crystal; symmetry; system; functional; remark; result
WMo; Cmmm; (010) surface, 8.9 Å film; PBEsol; -; density of states within about 0.2 eV of the Fermi level 0.850 states/eV per atom
AuPt; -; (110) surface slab, approximately 8 Å thick, with Ti on the outermost Au sites; PBE; -; density of states within about 0.2 eV of the Fermi level 0.857 states/eV per atom
PdNiGeSi; -; (010) surface slab, film thickness ~12 Å, plane indexed on the ordered lattice; PBE; -; density of states within about 0.2 eV of the Fermi level 0.542 states/eV per atom
orthorhombic TaW(010) surface; Cmmm; 13.9 Å slab; RPBE; -; density of states within about 0.2 eV of the Fermi level 0.854 states/eV per atom
monoclinic TaSnSe4; P2/m; -; LDA; doubtful: the cell's symmetry or starting geometry may have kept it from a lower structure; density of states within about 0.2 eV of the Fermi level 0.441 states/eV per atom
tetragonal CrTiHfN3(110) surface; I4mm; 6.5 Å slab; LDA; -; "density of states within about 0.2 eV of the Fermi level 0.284 states/eV per atom; spin polarisation near the Fermi level 1.55 %; largest spin moment on one atom 2.705 μB"
hexagonal Re(0001) surface; P6_3/mmc; 6.7 Å slab; PBE; -; density of states within about 0.2 eV of the Fermi level 1.136 states/eV per atom
orthorhombic HfTaNbC3(010) surface; Imm2; 9.0 Å slab; PBE; -; density of states within about 0.2 eV of the Fermi level 0.225 states/eV per atom
tetragonal MoN(101) surface; I4/mmm; 11.0 Å slab; LDA; -; density of states within about 0.2 eV of the Fermi level 0.661 states/eV per atom
trigonal FeNiTe2; P-3m1; -; PBE+rVV10L; -; "density of states within about 0.2 eV of the Fermi level 0.939 states/eV per atom; mean Fermi velocity 3.039 10⁵ m/s"
NaCl-type SnSb(001) surface; -; 15.5 Å slab; PBEsol; doubtful; density of states within about 0.2 eV of the Fermi level 0.554 states/eV per atom
V2CB; -; (110) surface slab, ≈8-Å-thick layer, film plane {100} in the underlying cubic frame; PBE; -; density of states within about 0.2 eV of the Fermi level 0.432 states/eV per atom